Computed values

clean aluminum (111) surface, ordered monolayer of the thiol C6H5F9S (R-SH → RS* + ½ H2, R = 1H,1H,2H,2H-perfluorohexyl), 2.42 molecules per nm², 1 per cell
functional: BEEF-vdW on rev-vdW-DF2 geometries
remark: not checked against measurements
surface work function prior to functionalisation: 4.27 eV

clean copper (110) surface, ordered monolayer of the phosphonic acid C10H6F17O3P (R-PO(OH)2 → RPO3H* + ½ H2, R = 1H,1H,2H,2H-perfluorodecyl), 3.72 molecules per nm², 2 per cell
functional: rev-vdW-DF2
remark: not checked against measurements
surface work function prior to functionalisation: 4.73 eV

clean gold (111) surface, ordered monolayer of the amine C18H39N (R-NH2 → RNH2*, R = octadecyl), 3.92 molecules per nm², 2 per cell
functional: r2SCAN+rVV10 on rev-vdW-DF2 geometries
remark: not checked against measurements; without the herringbone reconstruction
surface work function prior to functionalisation: 5.30 eV

clean iridium (111) surface, ordered monolayer of the amine C10H6F17N (R-NH2 → RNH2*, R = 1H,1H,2H,2H-perfluorodecyl), 2.62 molecules per nm², 1 per cell
functional: rev-vdW-DF2
remark: not checked against measurements
surface work function prior to functionalisation: 5.79 eV